Calculated properties

triclinic Al7Cu [#1], neutral V_Al (next to 8 Al and 4 Cu), supercell of 32 atoms by r2SCAN+D4 → electronic DOS in a window of about ±0.4 eV centered on the Fermi energy 0.327 states/eV per atom
coesite (silicon dioxide) [#15] by DFT (PBEsol) → E_f -2.9 eV/atom [experiment: formation enthalpy = -906 kJ/mol (coesite)]
tetragonal Ca3Ga2O6 [#139] by DFT (r2SCAN) → cell parameter a 3.766 angstrom, unit cell dimension c 18.96 angstrom
monoclinic B2Ba2ClO6Y [#11], neutral V_Ba (11-fold site), pure-element reservoirs, 48-atom supercell by DFT (PBEsol) → E_form 8.7 eV
monoclinic H2MnPCO6 [#12], Pt_Mn, sublattice concentration 1/4 by r2SCAN-L → total spin moment ms of the cell 17 μ_B, maximum site-projected spin moment 4.593 μ_B
rhombohedral Al3Ga5N4P4 [#160], neutral V_P (next to 1 Al and 3 Ga), pure-element reservoirs, 48-atom supercell by DFT-LDA (remark: doubtful: it includes the strain energy of another functional's geometry) → E_form 1.8 eV
cubic AsCu3S4 [#215], Sn_S, sublattice concentration 1/16 by DFT (PBEsol) → electronic DOS in a window of about ±0.4 eV centered on the Fermi energy 0.344 states/eV per atom
tetragonal Au3Hf2Pd [#99], Zr_Hf (next to 9 Au and 1 Pd), sublattice concentration 1/8 by DFT (PBEsol) → electronic DOS in a window of about ±0.4 eV centered on the Fermi energy 0.332 states/eV per atom
orthorhombic Cu3O5Sr2 [#65], C_O (site 1 of 3), with 5% carbon by DFT (PBEsol) → electronic DOS in a window of about ±0.4 eV centered on the Fermi energy 0.340 states/eV per atom
cubic cadmium polonide (110) [#216], 7.1 Å slab by N12-SX → calculated Eg^dir 1.536 eV
orthorhombic caesium tetrafluoroborate [#62], K_Cs, sublattice concentration 1/4 by B3PW91 → calculated largest spacing between adjacent energy levels near the Fermi level 10.51 eV, calculated energy gap between occupied and unoccupied states 10.51 eV
LaIrZn [P-6m2], (11-20) surface, 4.3 Å film by hybrid DFT (HSE06) (remark: doubtful: it includes the strain energy of another functional's geometry) → E_surf 0.8 J m⁻²
tetragonal Mo2NiRu (100) [#139], 7.6 Å slab by DFT (r2SCAN) → E_surf 3.0 J m⁻²
orthorhombic Ag2GeS4Zn (010) [#31], 13.9 Å slab by HSE03 → calculated Eg^dir 1.944 eV [experiment: bulk Ag2GeS4Zn (tetragonal, I-42m): band gap = 2.5 eV]
clinopyroxene cobalt metagermanate (001), 9.9 Å slab by PET-OMat-S (machine-learned potential) → E_surf 1.1 J m⁻²
monoclinic S5SeSn2V [#8], sheet, 1L nanosheet by HSE06+D3(BJ) → total magnetic moment per atom 0.1 μB per atom